Computed values

Q: What does transition-state theory on ωB97M-V//r²SCAN+rVV10 give for the reaction O-H* + Ru(cymene)(chd) → O-Ru(chd)(cymene·H)* (Ru(cymene)(chd) = (1,3-cyclohexadiene)(p-cymene)ruthenium) at a full inhibitor layer of (dimethylamino)trimethylsilane (bound by SiMe3(NMe2) + H* → SiC3H9* + C2H7N; 2.8 per nm²) on non-crystalline SiO2 with 4.1 surface OH groups per square nanometer (in-plane cell area 1.45 nm², pressure of the gas 10 Pa) (remark: not checked against measurements; from a constrained structure, not a true saddle; includes a rearrangement of the surface; one patch of a glass that a learned potential made; the slab has a lower form; with estimated vibrations)?
A: The log10 of the rate constant from the adsorbed state in s⁻¹ at 250 °C is -34.4.